[r2SCAN+rVV10//rev-vdW-DF2] reaction MoCp2Cl2* → Mo(cyclo[CCHCHCHCH])CpCl2* + H* on Mo(110) precovered with 9.1 CO per nm², surface cell area 1.75 nm² (remark: the same calculation in rev-vdW-DF2 missed its lab check on clean surfaces' barriers; an adsorbed state may be short-lived): activation energy (E_a) relative to the adsorbed reactant state = 1.31 eV
[r2SCAN+rVV10//rev-vdW-DF2] surface reaction Hf(N(CH3)2)3(ads) → Hf(N(CH3)2)2(ads) + N(CH3)2(ads) on HfN(100) with mixed Hf/N termination (remark: the same calculation in rev-vdW-DF2 missed its lab check): activation energy (E_a) relative to the adsorbed reactant state = 1.09 eV
[optB88-vdW//rev-vdW-DF2] the reaction Al(N(CH3)2)3* → Al(N(CH3)2)2* + N(CH3)2* on Al/Sc-terminated Al3Sc(111) precovered with 2.0 Me-amd per nm², 2.03 nm² cell, Me-amd: N,N'-dimethylacetamidinate (remark: the same calculation in rev-vdW-DF2 missed its lab check on clean surfaces' barriers): activation energy (E_a) relative to the adsorbed reactant state = 0.76 eV, energy of the activated complex relative to the reactant in the gas phase = -1.04 eV, TS energy shift, covered minus clean surface, gas-referenced = 0.56 eV
[optB88-vdW//rev-vdW-DF2] dissociation of adsorbed MoO2Br2 into adsorbed MoO2Br and Br on the I-covered, Si-terminated Mo3Si(110) surface (5.9 I nm⁻²), surface cell area 1.35 nm² (remark: the same calculation in rev-vdW-DF2 missed its lab check on clean surfaces' barriers; the layer rearranges into a higher form than its reference, and a lower one may exist; the barrier may be far too high, as the path may not begin at the reactant's lowest pose; only an estimate, as no saddle converged): activation energy (E_a) relative to the adsorbed reactant state = 0.37 eV
[r2SCAN+rVV10//rev-vdW-DF2] Ru(CO)4(ads) → Ru(CO)3(ads) + CO(ads) on the Al-terminated (100) surface of RuAl at a CH3CH(CH2)CH3 precoverage of 1.9 nm⁻², surface cell area 1.07 nm² (remark: the same calculation in rev-vdW-DF2 missed its lab check on clean surfaces' barriers; an adsorbed state may be short-lived; it may split as it lands; the top lies below the separated reactants or products): activation energy (E_a) relative to the adsorbed reactant state = -0.04 eV
[r2SCAN+rVV10//rev-vdW-DF2] the reaction Ta(CH3)3(NH3)Cl2* → Ta(CH3)3Cl2* + NH3* on N-terminated ε-TaN(10-11) (remark: the same calculation in rev-vdW-DF2 missed its lab check): activation energy (E_a) relative to the adsorbed reactant state = 0.60 eV
[rev-vdW-DF2] reaction CH3OH* → CH3* + OH* on Rh(211) precovered with 1.7 hfac per nm², 1.78 nm² cell, hfac: hexafluoroacetylacetonate (remark: this method missed its lab check on clean surfaces' barriers; the layer has a lower arrangement that the search missed; the search may have missed a lower arrangement of the layer): activation energy (E_a) relative to the adsorbed reactant state = 1.48 eV, reverse E_a relative to isolated adsorbed products = 2.07 eV
[rev-vdW-DF2] I atom transfer from adsorbed CH3I to the Al-terminated NiAl(100) surface, leaving CH3* (remark: this method missed its lab check): activation energy (E_a) relative to the adsorbed reactant state = 0.27 eV, energy of the activated complex relative to the reactant in the gas phase = -0.47 eV
[RPBE//rev-vdW-DF2] reaction Al(iPr-amd)(CH3)* → Al(CH3)* + iPr-amd* on Al/Cu-terminated η2-CuAl(001) (axes b < c < a), iPr-amd: N,N'-diisopropylacetamidinate (remark: the barrier may be far too high, as the path may not begin at the reactant's lowest pose): activation energy (E_a) relative to the adsorbed reactant state = 1.07 eV
[optB88-vdW//rev-vdW-DF2] the reaction CH2CCH2O* → CH2CCH2* + O* on Co(0001) (remark: the same calculation in rev-vdW-DF2 missed its lab check): activation energy (E_a) relative to the adsorbed reactant state = 0.44 eV
[optB88-vdW//rev-vdW-DF2] step SiCl4* → SiCl3* + Cl* on O-precovered CsCl-type RuSi(110) (Ru/Si termination, 12.3 O nm⁻²), surface cell area 0.97 nm² (remark: the same calculation in rev-vdW-DF2 missed its lab check on clean surfaces' barriers; the surface itself rearranges; the layer rearranges into a lower form than its reference; an adsorbed state may be short-lived; the layer has a lower arrangement that the search missed; counts from the reactant's rearranged layer; the search may have missed a lower arrangement of the layer; may include a further rebuilding of the surface; only an estimate, as no saddle converged; DFT didn't follow the whole path): activation energy (E_a) relative to the adsorbed reactant state = 2.12 eV
[RPBE//rev-vdW-DF2] reaction CoCp(CO)2* → Co(cyclo[CCHCHCHCH])(CO)2* + H* on Co/Si-terminated CoSi(100) precovered with 15.4 H per nm², surface cell area 1.56 nm² (remark: the barrier may be too high, as the path starts above the reactants' lowest state; the reactant is unbound in this method, so this means little): activation energy (E_a) relative to the adsorbed reactant state = 0.86 eV